Calculations on positive charge carriers (holes) in trigonal Ba1 O6 Ta2 [P$\bar{3}$1m] with r²SCAN with spin–orbit coupling yield a thermopower at 900 K for a doping level of 1e+18 cm⁻³ of 747 μV K⁻¹, a thermopower at 900 K for a doping level of 1e+19 cm⁻³ of 549 μV K⁻¹, a thermopower at 900 K for a doping level of 1e+20 cm⁻³ of 356 μV K⁻¹ and a thermopower at 900 K for a doping level of 1e+21 cm⁻³ of 191 μV K⁻¹.
With DFT-r2SCAN, we obtain for rhombohedral Y(HCO$_2$)$_3$ [R3m] an energy of the nonpolar reference structure relative to the polar phase of 1074 meV atom⁻¹.
With DFT-r2SCAN, we obtain for cubic Hf1 Mg6 O8 [Fm$\bar{3}$m] an average second-order on-site IFC of Mg atoms of 159 N/m, an average second-order on-site IFC of Hf atoms of 506 N/m and an average second-order on-site IFC of O atoms of 196 N/m.
Calculations on electrons in the conduction band of triclinic In2 S2 Se2 Zn1 [P1] with r²SCAN with spin–orbit coupling yield a thermopower at 600 K for a doping level of 1e+18 cm⁻³ of -370 μV K⁻¹, a thermopower at 600 K for a doping level of 1e+19 cm⁻³ of -184 μV K⁻¹ and a thermopower at 600 K for a doping level of 1e+20 cm⁻³ of -60 μV K⁻¹.
With r²SCAN+rVV10, we obtain for monoclinic Br2 Cl1 N1 Y2 [C2/m] (at a temperature of 600 K) a lattice thermal conductivity κ$_L$ in the a direction of 0.73 W/mK, a lattice thermal conductivity along [010] of 3.4 W/mK and a c-axis lattice thermal conductivity of 1.2 W/mK.
Calculations on orthorhombic Ca1 Na2 O9 P2 V1 [Pnma] (at a temperature of 300 K) with r²SCAN+U yield an intragrain lattice thermal conductivity along a for a grain size of 100 nm of 2.0 W/mK, a b-axis lattice thermal conductivity of a single 100 nm grain of 2.5 W/mK and an intragranular κ$_{lat}$ along the c axis (grain size 100 nm) of 1.8 W/mK.
With r²SCAN with spin–orbit coupling, we obtain for tetragonal Ag1 Se2 Y1 [P$\bar{4}$2$_1$m] an equilibrium electron-hole pair density of the undoped crystal at 900 K of 9.2e+15 per cm³.
With DFT-r2SCAN, we obtain for orthorhombic Nd3 O7 Ta1 [C222$_1$] a n (E ∥ a) of 2.089, a refractive index for light polarized along the b axis of 2.099 and a n (E ∥ c) of 2.062.